Simulation summary

Task: estimate the DFT-r2SCAN result for AlB2-type YB2 (P6/mmm).
Answer: variation of reflectance R with polarisation at 633 nm 8 points

Task: estimate the DFT-r2SCAN result for cubic ZnGa$_{5}$O$_{8}$ (zinc gallium oxide) (F$\bar{4}$3m).
Answer: variation of reflectance R with polarisation at 633 nm 0 points and CIELAB a* − b* 35.7

Q: What does DFT-r2SCAN give for C11b tungsten disilicide?
A: The variation of reflectance R with polarisation at 633 nm is 9 points and the CIELAB a* − b* is 6.4.

Task: estimate the DFT-r2SCAN result for tetragonal Ga$_{11}$Se$_{16}$ (gallium selenide) (P$\bar{4}$m2).
Answer: variation of reflectance R with polarisation at 633 nm 0 points, average interband ε$_{2}$ from 800 to 2500 nm 0.7, ⟨σ$_{abs}$⟩/V over the 700–1350 nm band for a small sphere in H₂O 1.07 μm² per μm³ and ⟨σ$_{abs}$⟩/V over the 400–700 nm band for a small sphere in H₂O 3.9 μm² per μm³

Q: What does DFT-r2SCAN give for rhombohedral Cs$_{2}$Li$_{2}$As (cesium lithium arsenide) (R$\bar{3}$m)?
A: The variation of reflectance R with polarisation at 633 nm is 9 points.

Task: estimate the r2SCAN+rVV10 result for cubic Ga$_{3}$Se$_{4}$ (gallium selenide) (P$\bar{4}$3m).
Answer: variation of reflectance R with polarisation at 633 nm 0 points, average interband ε$_{2}$ from 800 to 2500 nm 3.3, ⟨σ$_{abs}$⟩/V over the 700–1350 nm band for a small sphere in H₂O 24.4 μm² per μm³ and ⟨σ$_{abs}$⟩/V over the 400–700 nm band for a small sphere in H₂O 2.0 μm² per μm³

Q: What does DFT-r2SCAN give for SrRu2O8 (R-3)?
A: The variation of reflectance R with polarisation at 633 nm is 1 points, the average interband ε$_{2}$ from 800 to 2500 nm is 0.3, the ⟨σ$_{abs}$⟩/V over the 700–1350 nm band for a small sphere in H₂O is 0.047 μm² per μm³ and the ⟨σ$_{abs}$⟩/V over the 400–700 nm band for a small sphere in H₂O is 2.9 μm² per μm³.

Task: estimate the DFT-PBEsol result for TiNbO4 (Cmmm) (wavelength: 633, thickness: 10).
Answer: variation of reflectance R with polarisation at 633 nm 9 points, ⟨σ$_{abs}$⟩/V over the 400–700 nm band for a small sphere in H₂O 1.3 μm² per μm³, ⟨σ$_{abs}$⟩/V over the 700–1350 nm band for a small sphere in H₂O 24.8 μm² per μm³ and average interband ε$_{2}$ from 800 to 2500 nm 2.1

Task: estimate the DFT-r2SCAN result for orthorhombic Ta$_{2}$NbWS$_{8}$ (tantalum niobium tungsten sulfide) (Imm2).
Answer: variation of reflectance R with polarisation at 633 nm 8 points

Q: What does DFT-r2SCAN give for cubic LiMgPtGe (lithium magnesium platinum germanide) (F$\bar{4}$3m)?
A: The variation of reflectance R with polarisation at 633 nm is 0 points and the CIELAB a* − b* is 54.7.

Q: What does r2SCAN+rVV10 give for rhombohedral Li$_{4}$F$_{3}$ (lithium fluoride) (R$\bar{3}$m)?
A: The variation of reflectance R with polarisation at 633 nm is 87 points.

Q: What does DFT-r2SCAN give for monoclinic La3 Sb1 Se2 (C2/m)?
A: The variation of reflectance R with polarisation at 633 nm is 2 points, the average interband ε$_{2}$ from 800 to 2500 nm is 4.7, the ⟨σ$_{abs}$⟩/V over the 700–1350 nm band for a small sphere in H₂O is 21.6 μm² per μm³ and the ⟨σ$_{abs}$⟩/V over the 400–700 nm band for a small sphere in H₂O is 12.6 μm² per μm³.

Task: estimate the DFT-PBEsol result for tetragonal LiY$_{3}$Te$_{4}$ (lithium yttrium telluride) (I4/mmm) (wavelength: 633, thickness: 10).
Answer: variation of reflectance R with polarisation at 633 nm 2 points, ⟨σ$_{abs}$⟩/V over the 400–700 nm band for a small sphere in H₂O 8.2 μm² per μm³, ⟨σ$_{abs}$⟩/V over the 700–1350 nm band for a small sphere in H₂O 17.1 μm² per μm³ and average interband ε$_{2}$ from 800 to 2500 nm 5.5

Task: estimate the DFT-r2SCAN result for Sc3TiN4 (Pm-3m).
Answer: variation of reflectance R with polarisation at 633 nm 0 points, average interband ε$_{2}$ from 800 to 2500 nm 1.7, ⟨σ$_{abs}$⟩/V over the 700–1350 nm band for a small sphere in H₂O 22.7 μm² per μm³ and ⟨σ$_{abs}$⟩/V over the 400–700 nm band for a small sphere in H₂O 6.0 μm² per μm³

Task: estimate the DFT-r2SCAN result for NaSc2S3 (P-3m1, trigonal).
Answer: variation of reflectance R with polarisation at 633 nm 2 points, average interband ε$_{2}$ from 800 to 2500 nm 4.6, ⟨σ$_{abs}$⟩/V over the 700–1350 nm band for a small sphere in H₂O 20.9 μm² per μm³ and ⟨σ$_{abs}$⟩/V over the 400–700 nm band for a small sphere in H₂O 7.7 μm² per μm³